AgRuSbO6 [C2/c] by r²SCAN → magnitude of the Ag spin magnetic moment with spin-orbit coupling 0.35 Bohr magnetons, magnitude of the Ru spin magnetic moment with spin-orbit coupling 1.37 Bohr magnetons, spin contribution to the total magnetic moment with SOC 2.00 μB per formula unit